First-principles data

Crystal  Symmetry  System  Functional  Remark  Result
In-Ga-Zn oxide (amorphous, 1:4:1 metal atomic ratio)  -  O atom (neighbours Ga at 1.86 Å (which has 4 O), Ga at 1.92 Å (5 O), In at 2.09 Å (5 O)), defect-free, quenched sample 2, 1 eV broadening, energy scale calibrated to ZnO's measured peak  r2SCAN with a full core hole  such values missed their lab check; a learned potential made the glass  leading-edge position of the O K-edge XAS at σ$_{abs}$ = 0.25 Mb 532.56 eV; centroid energy of the O K-edge absorption spectrum between 528 and 548 eV 538.63 eV; O K-edge XAS peak position (1st of 2 peaks) 533.6 eV; O K-edge photoabsorption peak location (no. 2 of 2) 536.7 eV
gaseous BH3(NCMe)  -  name: (acetonitrile)trihydridoboron  binary-encounter-Bethe (BEB) theory on G0W0 levels//ωB97X-D3(BJ)  not checked against measurements  total electron-impact ionization cross section at 12 eV 0.437 Å²; total electron-impact ionization cross section at 15 eV 1.42 Å²; total electron-impact ionization cross section at 20 eV 3.52 Å²; total electron-impact ionization cross section at 30 eV 6.73 Å²; total electron-impact ionization cross section at 50 eV 9.29 Å²; total electron-impact ionization cross section at 70 eV 9.78 Å²
hydroxylated (0001) surface of α-Al$_{2}$O$_{3}$ with a bridging OH density of 15.3 nm⁻²  -  W atom (in Cl3W; bonded to 3 Cl, and to 3 O of the surface) of the adsorbed product of the step O-H* + O-WCl4* → (O)2WCl3* + HCl (earlier: WCl5 binds at O-H and loses Cl as HCl), coverage 0.73 per nm²  r2SCAN ΔSCF on r2SCAN+rVV10 geometries  its lab check passed, but had no case like this; its calibration, in a metal, may not carry over; the product may have lower forms; less sure, as electrons probably drifted into a level that the hole pulls down; about the mean of a spin-split line; less sure for a transition metal in a compound  E$_{B}$(W 4f7/2) (adsorbate-free surface E$_{vac}$ = 0, calibrated to one experimental line) 38.55 eV
ferroelectric orthorhombic HfO$_{2}$  -  substitutional aluminum impurity at the hafnium site (Al$_{\mathrm{Hf}}$), net spin 1 μB at charge 0 and 0 μB at charge -1  hybrid DFT (HSE06)  the same atoms are lower as another defect  (0/−) thermodynamic transition level above the valence band edge 1.03 eV; (0/−) thermodynamic transition level below the conduction band edge 5.06 eV
amorphous InGaZnO4 with 6.9 OH per nm²  -  C atom (in C4H13N2OTi; bonded to 3 H and N; one of 4 alike) of the adsorbed product of the step O-Ti(NMe2)3* + H2O → O-Ti(NMe2)2(OH)* + HNMe2 (earlier: Ti(NMe2)4 binds at O-H and loses NMe2 as HNMe2), coverage 0.86 per nm²  r2SCAN on r2SCAN+rVV10 geometries  one small patch, and a learned potential made the glass; the surface is metastable, as it has a lower form; the product may have lower forms  Bader charge on C in the ground state 0.36 e; q$_{Bader}$(C) with the core hole (hole charge included) -0.74 e; screening electrons gained by the adsorbate with the core hole (Bader count, which overstates charge transfer) 0.20; range of initial-state C 1s core-level shifts among like atoms (max − min) 0.22 eV
beta-Ga$_{2}$O$_{3}$  -  substitutional lithium impurity at the gallium site (Li$_{\mathrm{Ga}}$), charge +1, at a 4-fold site of Ga, Cs symmetry, atom: the defect's Li, with 4 O as neighbours  DFT (r2SCAN)  the ground state's spin is unsure  largest eigenvalue of the on-site force-constant matrix (all other atoms held fixed) 7.99 eV/Å²; second-largest eigenvalue of the single-atom Hessian (all other atoms frozen) 6.58 eV/Å²; smallest eigenvalue of the on-site force-constant matrix with all other atoms held fixed 4.85 eV/Å²
elementary step H$_{2}$* + F* ⟶ HF* + H* on F-precovered Mo(321) at 10.8 F per nm²  -  1.11 nm² cell  RPBE//rev-vdW-DF2  it binds differently on the clean surface  ΔE$_{a}$,app (covered − clean), with gas-phase reference states 1.53 eV
hexagonal La$_{2}$O$_{3}$, clean (0001) surface  -  etch step HF(g) → F (on 1 La) + H (on 1 O) (HF splitting its H-F bond, starting over La and O), 1.20 nm² cell  HSE06-D3(BJ)//r2SCAN+rVV10  -  computed band gap of the thin slab before the reaction step, including surface states 5.38 eV; energy of the highest occupied state of the initial slab, referenced to vacuum -6.45 eV; energy of the lowest unoccupied state of the initial slab, referenced to vacuum -1.07 eV; computed band gap of the thin slab with adsorbed products, including surface states 5.36 eV
Si(111)–SiO$_{2}$ interface  -  Si atom (bonded to 4 Si at 2.36 to 2.42 Å; 2.4 Å from the defect's centre; 1.5 Å into the Si from the interface) at a Si vacancy (charge -1; spin moment 1 μB; 0.9 Å into the Si from the interface) in a stack  PBEsol ΔSCF on HSE06 geometries  atoms' shifts narrowly missed their lab check; one small model of the interface; the mean of any spin-split line; the carrier is trapped on other atoms nearby; the frozen core made Si's shifts 12% too large in test molecules  BE(Si 2p) − mean BE(Si 2p inside defect-free Si) -0.47 eV
SiMe3(OMe) adsorbed on bare monoclinic ZrO2(-111)  -  coverage 0.75 per nm², intact  RPA+rSE@PBEsol//r2SCAN+rVV10  not checked against measurements; at best metastable, as a reacted form is lower in r2SCAN+rVV10  adsorption energy (negative if bound) -1.33 eV
Zn$_{2}$SnO$_{4}$ (P$_{4122}$) with 6.25% of the Sn atoms replaced by Ta (7.7×10²⁰ cm⁻³)  -  periodic array of neutral dopants, at the undoped r2SCAN lattice, no spin-orbit coupling  LAK on r2SCAN geometries  not checked against measurements  rigid-band E$_{F}$ − E$_{CBM}$ of the pure host at equal electron concentration 0.945 eV; density of states at the Fermi energy for a rigid-band model of the pristine host with equal electron density 1.5e+21 per eV per cm³
C2H4 adsorbed on Al-terminated NiAl(100)  -  -  rev-vdW-DF2  -  shortest C-Al distance (adsorbate C, surface Al) 2.02 angstrom; internal C-H bond length of the adsorbate 1.10 angstrom; C–C bond length in the adsorbate 1.55 angstrom
the reaction CH2NCH2* → CH2NCH* + H* on Al-terminated Ni2Al3(10-11)  -  -  rev-vdW-DF2  not checked against measurements  ΔE of reaction with adsorbates at infinite separation 0.10 eV
4H-SiC  P6$_{3}$mc  substitutional nitrogen impurity at the carbon site neighboring a substitutional chlorine impurity at the carbon site (N$_{\mathrm{C}}$–Cl$_{\mathrm{C}}$), in its lowest form at each charge  hybrid DFT (HSE06)  not checked against measurements  lowest eigenvalue of the elastic dipole tensor in charge state +2, with the Fermi level at the VBM (positive for lattice expansion) 3.8 eV; elastic dipole P$_{mid}$ (intermediate eigenvalue, positive for outward expansion of the crystal), charge +2, E$_{F}$ = VBM 12.7 eV; elastic dipole tensor, max. principal value (q = +2, E$_{F}$ at VBM, > 0 for expansion) 33.6 eV
a-Si$_{3}$N$_{4}$ with 4.3 NH$_{2}$ sites and 4.3 NH sites per nm² of surface  -  C atom (in C11H20O2; bonded to 4 C; C-C 1.53 to 1.57 Å) of reacted 2,2,6,6-tetramethyl-3,5-heptanedione (enol) (inserted into a surface Si-N bond), coverage 0.43 per nm²  r2SCAN on r2SCAN+rVV10 geometries  one small patch, and a learned potential made the glass; the surface is metastable, as it has a lower form; other products may be lower  Bader charge on C in the ground state 0.09 e; q$_{Bader}$(C) with the core hole (hole charge included) -0.95 e; screening electrons gained by the adsorbate with the core hole (Bader count, which overstates charge transfer) 0.20
clean (0001) surface of cobalt  -  C atom (bonded to 2 H, O and C) of intact adsorbed BuOH, coverage 1.19 per nm²  r2SCAN on r2SCAN+rVV10 geometries  -  Bader charge on C in the ground state 0.44 e; q$_{Bader}$(C) with the core hole (hole charge included) -0.63 e; screening electrons gained by the adsorbate with the core hole (Bader count, which overstates charge transfer) 0.41